DFT results

r2SCAN+rVV10 gives AgZn₂InS₄ (space group I4̄2m, tetragonal) a density of 4.62 g/cm³, an energy relative to the most stable decomposition products of 17 meV atom⁻¹ and a cohesive energy of the solid of 3.43 eV/atom.

r2SCAN+rVV10 predicts that Zr3GaN (space group Cmcm) has an enthalpy of formation of -1.2 eV/atom.